Calculated properties

ωB97M-V//r²SCAN+rVV10 gives SiH3(NMe2) adsorbed on amorphous SiO2 with 4.1 Si-CH3 per nm² (coverage 0.69 per nm², intact) (remark: not checked against measurements; one small patch, and a learned potential made the glass) an E_ads (negative for stable adsorption) of -0.58 eV.